DFT results

formula; symmetry; functional; result
KYZnTe3; Cmcm, orthorhombic; r2SCAN+rVV10; "hole effective mass along a 0.18 m_e; hole effective mass along the c axis 1.6 m_e; hole mass along the b-axis 1.8 m_e"
Zn2PuBr8; C2/m, monoclinic; r2SCAN+rVV10; "hole mass along the b-axis 0.85 m_e; m_h* (14° from a*) 3.3 m_e; hole band mass in a direction inclined at 14° to [001] 19 m_e"
ordered RbSnSb0.5As0.5; P3m1, trigonal; r2SCAN+rVV10; "effective mass of holes in the a–b plane 0.81 m_e; hole effective mass along the c axis 0.17 m_e"
CsPbBiI6; P312, trigonal; r2SCAN+rVV10; "effective mass of holes in the a–b plane 5.3 m_e; hole effective mass along the c axis 3.7 m_e"
Nb2FePdSn2; I-42d, tetragonal; r2SCAN; "effective mass of holes in the a–b plane 1.1 m_e; hole effective mass along the c axis 16 m_e"
PtICl3; C2/m; r2SCAN+rVV10; "hole band mass in a direction inclined at 5° to [001] 0.92 m_e; m_h* (5° from a*) 2.5 m_e; hole mass along the b-axis 3.1 m_e"
SrCu2F8; C2/m; r2SCAN+rVV10; hole effective mass along the c axis 1.2 m_e
Ca3ZnCoO6; C2/c, monoclinic; r2SCAN+U; "hole effective mass along a direction 10° from [101] 1.6 m_e; hole band mass in a direction inclined at 24° to [001] 6.0 m_e; hole mass along the b-axis 9.5 m_e"
Ca2CeZrP4; P2/m; r2SCAN; "hole mass along the b-axis 0.45 m_e; hole effective mass along a 0.66 m_e; hole effective mass perpendicular to the ab plane 1.0 m_e"
LiCuO; I4/mmm, tetragonal; r2SCAN; "effective mass of holes in the a–b plane 3.2 m_e; hole effective mass along the c axis 3.6 m_e"
Rb2AgRhBr6; P-3m1, trigonal; r2SCAN+rVV10; "effective mass of holes in the a–b plane 3.9 m_e; hole effective mass along the c axis 2.1 m_e"
FrCdAuS2; Cmme; r2SCAN+rVV10; "hole effective mass along a 0.60 m_e; hole mass along the b-axis 0.85 m_e; hole effective mass along the c axis 1.5 m_e"
FeNbF6; P-1, triclinic; r2SCAN+U; "hole effective mass at 38° from the c* axis 3.6 m_e; m_h* (21° from a*) 14 m_e; hole effective mass at 9° from the b axis 19 m_e"
CrVWO6; P-31c; r2SCAN+U; "effective mass of holes in the a–b plane 4.8 m_e; hole effective mass along the c axis 1.8 m_e"
Cs2PbBrCl3; I4mm, tetragonal; r2SCAN+rVV10; effective mass of holes in the a–b plane 0.26 m_e
Sr2SmCu2TaO8; P4/mmm, tetragonal; r2SCAN; "effective mass of holes in the a–b plane 0.49 m_e; hole effective mass along the c axis 9.8 m_e"
FrRbAu4P2; I-4m2, tetragonal; r2SCAN+rVV10; "effective mass of holes in the a–b plane 0.89 m_e; hole effective mass along the c axis 0.69 m_e"
LiNpBr5; C2/c, monoclinic; r2SCAN+rVV10; "hole eff. mass (11° from a) 13 m_e; hole mass along the b-axis 14 m_e; hole effective mass at 11° from the c* axis 21 m_e"
NaSm(SeO3)(SeO4); P21/c, monoclinic; r2SCAN; "hole mass along the b-axis 3.7 m_e; hole effective mass along the c axis 4.1 m_e"
Na2Al2ZrS6; C2/m, monoclinic; r2SCAN; "hole effective mass along a 0.35 m_e; hole mass along the b-axis 1.0 m_e; hole effective mass perpendicular to the ab plane 32 m_e"
CsTl2TmCl6; R3, rhombohedral; r2SCAN+rVV10; "effective mass of holes in the a–b plane 3.6 m_e; hole effective mass along the c axis 10 m_e"
Ba2As6O11; P1; r2SCAN; "hole effective mass at 13° from the b axis 3.3 m_e; m_h* (18° from a*) 4.9 m_e; hole effective mass at 15° from the c* axis 19 m_e"
Li6TlIrO6; R-3m, rhombohedral; r2SCAN; "effective mass of holes in the a–b plane 6.4 m_e; hole effective mass along the c axis 15 m_e"
ReP2O7; P-1, triclinic; r2SCAN; "hole effective mass along a direction 5° from [1−1−1] 3.3 m_e; m_h* (29° from a*) 7.2 m_e"